First-principles data

## NiSi2(111)/α-quartz SiO2(0001) coincidence interface with Si and O terminations respectively, C on a Si site, one solute atom per 0.88 nm², matched at 7:4 surface cells, rotated by 19.1°, SiO2 strained by 2.4% and 2.4%
r²SCAN results
remark: not checked against measurements; an idealized interface, with no sites tried inside the SiO2; the partner has distorted
segregation energy from its most stable form, off the lattice sites beside an empty Si site, in bulk NiSi2 (negative if bound) (most stable site): -2.24 eV